First-principles data

hydroxylated anatase TiO2(001), with 4.7 terminal OH per nm², surface Ti atom (bonded to 5 O, and to Cl of the adsorbate; 1.5 Å below the adsorbate-free surface's top heavy atom) beside the adsorbed product of the step O-H* + TiCl4 → O-TiCl3* + HCl, coverage 0.78 per nm² | r2SCAN ΔSCF on r2SCAN+rVV10 geometries (remark: its lab check passed, but had no case like this; the real surface's full reconstruction is left out; the product may have lower forms; less sure, as electrons probably drifted into a level that the hole pulls down; less sure for a transition metal in a compound) | core-level Ti 2p3/2 binding-energy shift (relative to the substrate's own line): 0.03 eV | final-state (screening) part of the Ti 2p3/2 shift (relative to the substrate's own line): -0.01 eV